HSE06 hybrid DFT gives Zr incorporated on the Ga sublattice in zinc blende GaAs (F4̄3m) (charge 0, spin 1/2, about D2 symmetry, nucleus: As with 3 Ga at 2.44 to 2.45 Å and 1 Zr at 2.61 Å, 2.61 Å from the atom with the most spin, mean of 4 alike) (remark: the isotropic part lacks core polarization; in a test radical the isotropic part was over 25% off the all-electron value) an isotropic hyperfine coupling to arsenic-75 of -44.7 MHz and a b(⁷⁵As) (anisotropic hf term, A∥ = a + 2b) of -2.53 MHz.